{"compound": "Ta", "space_group": "Im-3m, cubic", "system": "vacancy-mediated Nb diffusion on the Ta sublattice, path: the lowest for long-range travel", "method": "GGA-PBEsol", "remark": "a rival form or path lies close; this method missed its lab check", "migration volume (positive if pressure raises the barrier) [Å³]": 0.5, "slope of the migration barrier with tensile biaxial strain in the (110) plane (minimum over orientations) [meV/%]": -58, "slope of the migration barrier with tensile biaxial strain in the (110) plane (maximum over orientations) [meV/%]": 43, "slope of the migration barrier with tensile strain under uniaxial stress along [100] (minimum over orientations) [meV/%]": -3, "slope of the migration barrier with tensile strain under uniaxial stress along [100] (maximum over orientations) [meV/%]": 0}
{"compound": "Co", "space_group": "P6_3/mmc, hexagonal", "system": "boron interstitial at an ⟨a⟩ edge dislocation with {10-10} glide plane, b = 1/3⟨11-20⟩, ξ ∥ [0001], gliding on (1-100), periodic images of the defect 8.2 Å apart along the line", "method": "RPBE", "distance from B to its nearest atom (in the bulk) [Å]": 1.91, "Löwdin charge of B (in the bulk) [e]": -1.14, "Hirshfeld moment of B (in the bulk) [μB]": 0.08}
{"compound": "MoC", "space_group": "P-6m2, hexagonal", "system": "Si on the C site (SiC)", "method": "PBEsol on r2SCAN geometries", "remark": "not checked against measurements", "solution energy (against bulk Si and diamond) [eV]": 2.73}
{"compound": "the reaction H2O2* → OOH* + H* on Rh(111) precovered with 1.3 hfac per nm²", "system": "1.57 nm² cell, hfac: hexafluoroacetylacetonate", "method": "harmonic transition-state theory on rev-vdW-DF2", "remark": "this method missed its lab check on clean surfaces' barriers; any barrier to entering the layer is left out; only an estimate, as no saddle converged; may be too fast, as any rise to the separated fragments isn't counted; a reactant or product has no intact minimum", "log10 of the reaction probability per collision from the gas (300 °C, if the layer doesn't block it)": -1.5}
{"compound": "the reaction Zr(CH3)2* → Zr(CH2)(CH3)* + H* on Si-terminated ZrSi2(021) (axes c < a < b)", "method": "rev-vdW-DF2", "remark": "this method missed its lab check", "activation barrier from the adsorbed reactant [eV]": 0.72}
{"compound": "hydroxylated (001) surface of anatase TiO2 with 4.7 terminal OH groups per nm²", "system": "Ti atom (in Cl3Ti; bonded to 3 Cl, and to 2 O of the surface) of the adsorbed product of the step O-H* + TiCl4 → O-TiCl3* + HCl, adsorbed at a surface density of 0.78 × 10¹⁴ per cm²", "method": "r2SCAN on r2SCAN+rVV10 geometries", "remark": "the real surface's full reconstruction is left out; the product may have lower forms", "adsorbate's gain of Bader electrons with the core hole (which overstates the charge transfer)": 0.59}
{"compound": "pre-reactive complex in the gas-phase insertion reaction of TaBr5 with SiHCl to give Ta(SiHBrCl)Br4", "system": "S = 0", "method": "r2SCAN-D4//ωB97X-D3(BJ)", "remark": "not checked against measurements", "enthalpy at 298 K relative to the separated reactants [kJ/mol]": -110.9}
{"compound": "C", "space_group": "Fd-3m, cubic", "system": "Lomer edge dislocation with an H interstitial, Burgers vector 1/2⟨110⟩, line along ⟨110⟩, glide plane (001), core structure: 5/7 ring, one defect per 10.1 Å of line", "method": "dielectric-dependent r2SCAN hybrid on r2SCAN geometries", "remark": "the same calculation in r2SCAN missed its lab check in Si; the crystal between the cell's cores is strongly sheared", "binding energy to the dislocation (positive if they attract, charge 0) [eV]": 4.08}
{"compound": "regular Hf atom (as a self-trapping site) near the interface of La-doped HfO2/SiO2 on Si(001)", "system": "3.9 Å into the amorphous HfO2 from interface 2, the first interface of SiO2 with HfO2, at a site bonded to 5 O, Fermi level at the VBM of Si", "method": "HISS", "remark": "one site in one model; not checked against measurements", "formation energy from the neutral site as built (charge 0) [eV]": 0.00}
{"compound": "non-crystalline In–Ga–Zn oxide with [In]:[Ga]:[Zn] = 3:1:1", "system": "Ga atom (bonded to 4 O; 2.57 Å from the defect) at interstitial H (charge -1; as a hydroxyl; nearest metals Ga at 2.6 Å, Ga at 2.7 Å, In at 2.7 Å, In at 2.8 Å and In at 3.2 Å)", "method": "r²SCAN", "remark": "not checked against measurements; a learned potential made the glass; metals trap two of the electrons, and in HSE06 such forms are almost never as stable as charge +1; without the cell's charged background, about 0.2 eV higher per unit of positive charge; with the core hole its sign may differ", "initial-state Ga 1s binding-energy shift (relative to its element's mean in the defect-free film) [eV]": -0.10, "initial-state Ga 1s binding-energy shift (relative to the same atom without the defect) [eV]": -0.07}
{"compound": "zinc-blende AlAs", "space_group": "F-43m", "system": "Cr on Al's site, net spin 2 μB at charge +1 and 3 μB at charge 0", "method": "r²SCAN", "remark": "may be a broken-symmetry spin state; such values missed their lab check", "emission width at 0 K (electron capture at charge +1) [eV]": 0.15, "emission width at 0 K (hole capture at charge 0) [eV]": 0.14}
{"compound": "amorphous In-Zn mixed oxide with a molar In-to-Zn ratio of 2:1", "system": "O atom (bonded to 3 In and 1 Zn at 1.93 to 2.55 Å), quenched structure 3, no defects", "method": "r2SCAN with semicore states", "remark": "such values missed their lab check; a learned potential made the glass", "quadrupole coupling C_Q of ¹⁷O [MHz]": 3.04}
{"compound": "Mo(C6H6)2* → Mo(C6H6)* + C6H6* on NH/Mo(321) (NH precoverage = 10.8 nm⁻²)", "system": "periodic surface cell of 1.67 square nanometres", "method": "RPBE//rev-vdW-DF2", "remark": "an adsorbed state may be short-lived; it may split as it lands; a lower path may have been missed; the reactant is unbound in this method, so this means little", "activation barrier from the adsorbed reactant [eV]": 2.26}
{"compound": "cobalt substituting for Al at the Σ11 (113)[1-10] symmetric tilt grain boundary in L1₂ Al3Sc", "system": "0.9 at/nm² of solute", "method": "DFT-LDA", "remark": "the solute's site lies off the boundary plane; the functionals differ on the solute's moment", "magnetic moment of the Co solute [μB]": 0.00}
{"compound": "aqueous cleavage of the Si-O bond of Si(OH)3-OPO(OH)2 (a cluster model of phosphosilicate glass) by OH⁻ with N(CH3)4⁺", "system": "associative route in 1 M pre-associated etchant with 3 extra explicit solvent waters, an alternative to the lowest-lying route located", "method": "ωB97M-V/SMD//B3LYP-D4", "remark": "this method missed its lab check", "Gibbs energy barrier at 25 °C (largest rise from the reactants or any minimum reached first) [kJ/mol]": 53.3}
{"compound": "F–Si(100)(2×1) with one Si–F bond per dimer atom", "system": "intact adsorbed ZrCl4, adsorbed at a surface density of 0.85 × 10¹⁴ per cm²", "method": "r2SCAN on r2SCAN+rVV10 geometries", "remark": "at best metastable, as a reacted form is lower", "shift of the vacuum level by the adsorbate (relative to the adsorbate-free surface) [eV]": 0.02}
{"compound": "GeH4 on the bare palladium (111) surface", "system": "coverage 0.95 per nm², reacted: split into GeH (on Pd) and 3 × H (on Pd), 3 Ge-H bonds opened", "method": "r2SCAN+rVV10", "net Bader charge on the adsorbate's original atoms [e]": 0.26, "work function change on adsorption [eV]": -0.34}
{"compound": "clean Ti(0001)", "system": "ordered monolayer of the carboxylic acid C9H18O2 (R-COOH → RCOO* + ½ H2, R = octyl)", "method": "rev-vdW-DF2", "remark": "not checked against measurements; r2SCAN+rVV10's magnetism here may be an artefact; a small difference, which magnifies errors; at one density or more, a carboxylate has bent over, and binds through its carbon too; at one density or more, without spin, though the layer may be magnetic", "reaction energy per added molecule (on going from 3.85 to 4.49 per nm², negative if favourable) [eV]": -5.4, "reaction energy per added molecule (on going from 4.49 to 5.39 per nm², negative if favourable) [eV]": -3.2}
{"compound": "T-phase (P4mm) PbZr0.5Ti0.5O3 (001) layer between two grounded Al (001) contacts", "system": "16 cation planes thick, ending in (Zr,Ti)O2 below and PbO above, ordered alloy, fcc Al strained to fit the film, abrupt single-domain model, polarized toward the top interface", "method": "RPBE on r2SCAN+rVV10 geometries", "remark": "the same calculation in HSE06 missed its lab check; an electrode reconstructed; carriers spilled into the film in r2SCAN+rVV10, so barriers and fields reflect a pinned band edge, not the interface", "electron barrier (interface that the polarization points away from) [eV]": -0.20, "electron barrier (interface that the polarization points toward) [eV]": 0.68, "hole barrier (interface that the polarization points away from) [eV]": 2.68, "hole barrier (interface that the polarization points toward) [eV]": 1.80}
{"compound": "GaN (P63mc) with As on 6.25% of the N sites (2.7×10²¹ cm⁻³)", "system": "periodic array of neutral dopants, at the undoped r2SCAN lattice, no spin-orbit coupling", "method": "HSE06 on r2SCAN geometries", "remark": "not checked against measurements; the valence band edge is ill-defined", "calculated mean energy of the lowest impurity band in the gap (above the valence band edge) [eV]": 0.24, "calculated bottom of the lowest impurity band in the gap (above the valence band edge) [eV]": -0.02, "calculated top of the lowest impurity band in the gap (above the valence band edge) [eV]": 1.31, "filling of the lowest impurity band in the gap [%]": 100, "share on As of the lowest impurity band in the gap [%]": 27, "share on As's neighbors of the lowest impurity band in the gap [%]": 21}
{"compound": "polar orthorhombic HfO2", "space_group": "Pca2_1, orthorhombic", "system": "Ti on the Hf site (TiHf), charge -1, spin 1/2, about C1 symmetry, nucleus: O with 1 Ti at 2.12 Å and 3 Hf at 2.12 to 2.22 Å, 2.12 Å from the atom with the most spin", "method": "r2SCAN on HSE06 geometries", "remark": "the electron may be partly the host's own; in a test radical the isotropic part was over 25% off the all-electron value", "isotropic ¹⁷O hyperfine coupling a [MHz]": 0.96, "axial ¹⁷O hyperfine coupling b (A∥ = a + 2b) [MHz]": -1.41}
{"compound": "zircon-type HfSiO4", "system": "Ni on the Si site (NiSi)", "method": "HSE", "remark": "less sure for a partly filled d or f shell; a lower state may be missing; the host's gap may be too narrow; this method missed its lab check", "transition level above valence band (-2/-3) [eV]": 6.81, "transition level below conduction band (-2/-3) [eV]": 0.43}
{"compound": "lone gallium adatom on monolayer WS2", "method": "r2SCAN+rVV10", "distance to the nearest S atom (at its lowest site) [Å]": 2.64, "height above the clean surface's outermost atom (at its lowest site) [Å]": 2.09, "Bader charge (at its lowest site) [e]": 0.50, "magnitude of its Hirshfeld spin moment (at its lowest site) [μB]": 0.27}
{"compound": "gaseous Mn(CO)3", "system": "name: tricarbonylmanganese", "method": "G0W0@ωB97X-D3(BJ)//ωB97X-D3(BJ)", "remark": "not checked against measurements", "binding energy of occupied level 7 (counted from the highest, with levels of like energy grouped) [eV]": 9.2, "binding energy of occupied level 8 (counted from the highest, with levels of like energy grouped) [eV]": 14.2, "binding energy of occupied level 9 (counted from the highest, with levels of like energy grouped) [eV]": 14.6, "binding energy of occupied level 10 (counted from the highest, with levels of like energy grouped) [eV]": 14.9, "binding energy of occupied level 11 (counted from the highest, with levels of like energy grouped) [eV]": 15.6, "binding energy of occupied level 12 (counted from the highest, with levels of like energy grouped) [eV]": 16.1}